First-principles data

crystal  case  functional  remark  energy barrier [eV]  energy change of reaction, with the products still adsorbed [eV]  reaction energy after desorption of the gaseous product [eV]  E_des of the gaseous product [eV]
non-crystalline HfO2 with an areal fluorine density of 6.7 atoms nm⁻²  reaction C4H9S* → C4H8 + S* + H* at a full inhibitor layer of butanethiol (bound by BuSH + F* → C4H9S* + HF; 4.2 per nm²), 1.19 nm² cell  rev-vdW-DF2//r2SCAN+rVV10  r2SCAN+rVV10 missed its lab check on layers' densities and losses; one patch of a glass that a learned potential made; the slab has a lower form  2.18  1.19  1.67  0.48